Simulation summary

Crystal  Symmetry  Theory  Mean interatomic distance between magnesium and its 6 nearest neighbouring atoms [angstrom]  Mean interatomic distance between zinc and its 6 nearest neighbouring atoms [angstrom]
C3 Mg2 N6 Zn1  C2/m  r2SCAN meta-GGA  2.191  2.187
Mg4ZnHgO6  C2/m  HSE06 hybrid DFT  2.147  2.169